DFT results

With HISS, we obtain for the CsNiBr3(11-20) surface (space group P63/mmc) (11.1 Å film) a magnetic moment of 0.40 μB/atom. Calculations on RhAg2F8 (space group C2/m) with r2SCAN yield a magnetic moment of 0.14 μB/atom. Calculations on the Ni5Ge(110) surface (space group Cmme) (6.0 Å film) with r2SCAN yield a magnetic moment of 0.48 μB/atom. Calculations on a (110)-oriented film of Cs2TlMnCl6 (about 8 Å thick (on the ordered crystal's own axes), with Br for the outermost Cl) with HSE06 yield a magnetic moment of 0.40 μB/atom. Calculations on the Na2CrF4(010) surface (space group P21/c) (14.0 Å film) with PBEsol yield a magnetic moment of 0.57 μB/atom. Calculations on the (101) surface of Fe5AlSi4 (space group P4/mmm) (10.8 Å film) with r2SCAN yield a magnetic moment of 0.36 μB/atom. With PBEsol+U, we obtain for the (0001) surface of Ho2O3 (space group P-3m1) (11.5 Å film) (remark: not the ground state) a magnetic moment of 1.60 μB/atom. With r2SCAN, we obtain for the Ti2CoGa3(10-10) surface (space group P63/mmc) (4.3 Å film) a magnetic moment of 0.55 μB/atom. Calculations on the Fe6PtNi2(100) surface (space group C2/m) (10.5 Å film) with PBEsol yield a magnetic moment of 2.03 μB/atom. Calculations on the Ta5Fe(101) surface (space group P4/mmm) (9.1 Å film) with HSE06 yield a magnetic moment of 0.20 μB/atom. With MS-B86bl, we obtain for Tb2BiO2 (space group I4/mmm) a magnetic moment of 2.38 μB/atom. With GAM, we obtain for the FeSO4(100) surface (space group Pmn21) (8.9 Å film) (remark: not the ground state) a magnetic moment of 0.67 μB/atom. With PBEsol, we obtain for La2FeO4 (space group I4/mmm) a magnetic moment of 0.39 μB/atom. Calculations on MnPd2Al4 (space group C2/m) with AM05 yield a magnetic moment of 0.36 μB/atom. With r2SCAN+SOC, we obtain for the VMo2(001) surface (space group I4/mmm) (4.6 Å film) a magnetic moment of 0.59 μB/atom. With r2SCAN, we obtain for the Mo2Ru3Ni(11-20) surface (space group P-6m2) (5.4 Å film) a magnetic moment of 0.29 μB/atom. With r2SCAN, we obtain for a (001) film of CsHg2GaSe4 (about 9 Å thick (on the ordered crystal's own axes), with Cu for the outermost Hg) a magnetic moment of 0.12 μB/atom. With r2SCAN+SOC, we obtain for the Gd2Ge2O7(110) surface (space group C2/m) (16.6 Å film) a magnetic moment of 1.27 μB/atom. Calculations on DyNi2P2 (space group I4/mmm) with r2SCAN yield a magnetic moment of 0.96 μB/atom. With HSE06, we obtain for the Gd2CuO4(100) surface (space group I4/mmm) (7.7 Å film) a magnetic moment of 1.97 μB/atom. Calculations on a (0001) film of Fe (about 8 Å thick, with Ni for the outermost Fe) with HSE06 yield a magnetic moment of 1.81 μB/atom. With PBEsol, we obtain for the FeIr5(010) surface (space group Cm) (4.1 Å film) a magnetic moment of 0.47 μB/atom. Calculations on Rb2MoWBr12 (space group R-3m) with BEEF-vdW yield a magnetic moment of 0.12 μB/atom. Calculations on a (10-10) film of YNi2Ge (about 10 Å thick (on the ordered crystal's own axes), with Co for the outermost Ni) with HSE06 yield a magnetic moment of 0.22 μB/atom.